DFT results

Crystal; Symmetry; Functional; Density [g/cm³]; Energy above competing phases [meV/atom]; Cohesive energy [eV/atom]
TlGeCl3; Pna21; r²SCAN+rVV10; 4.46; 22; 3.15